First-principles data

PET-OMat-S+D3(BJ) (machine-learned potential) gives rhombohedral CaHgSe2 (#166) (remark: doubtful: the cell is unstable against strain in DFT) an elastic modulus C11 of 79.87 GPa, an elastic modulus C12 of 53.83 GPa, an elastic modulus C13 of 40.29 GPa, an elastic modulus C33 of 72.78 GPa and an elastic modulus C44 of -6.89 GPa.

PET-MAD-S 1.6 (machine-learned potential) gives tetragonal B2PtRh (#119) (remark: doubtful: the cell is unstable against strain in DFT) an elastic modulus C11 of 311.9 GPa, an elastic modulus C12 of 312.5 GPa, an elastic modulus C13 of 102.6 GPa, an elastic modulus C33 of 203.4 GPa and an elastic modulus C44 of 23.62 GPa.

PET-MAD-S 1.6 (machine-learned potential) predicts that tetragonal AgInSn (#107) has an elastic modulus C11 of 72.29 GPa, an elastic modulus C12 of 47.36 GPa, an elastic modulus C13 of 38.91 GPa, an elastic modulus C33 of 65.34 GPa and an elastic modulus C44 of -13.59 GPa.

MACE-MPA-0 (machine-learned potential) gives cubic AgCoCuTi (#216) an elastic modulus C11 of 140.0 GPa, an elastic modulus C12 of 147.6 GPa and an elastic modulus C44 of 28.77 GPa.

PBEsol predicts that tetragonal KLiO (#129) (remark: doubtful: two programs disagree under PBEsol) has an elastic modulus C11 of 94.48 GPa and an elastic modulus C12 of 26.74 GPa.

PBEsol gives BaAg2Br8 (I422) an elastic modulus C11 of 28.11 GPa, an elastic modulus C12 of 15.13 GPa, an elastic modulus C13 of 14.93 GPa, an elastic modulus C33 of 27.38 GPa and an elastic modulus C44 of -0.44 GPa.

PET-OMAD-S (machine-learned potential) gives trigonal HgPbS2 (#164) (remark: doubtful: the cell is unstable against strain in DFT) an elastic modulus C11 of 86.83 GPa, an elastic modulus C12 of 47.01 GPa, an elastic modulus C13 of 48.55 GPa, an elastic modulus C33 of 125.3 GPa and an elastic modulus C44 of -7.21 GPa.

PET-OMat-S (machine-learned potential) gives cubic HfNiPtZn (#216) an elastic modulus C11 of 165.6 GPa, an elastic modulus C12 of 165.8 GPa and an elastic modulus C44 of 40.33 GPa.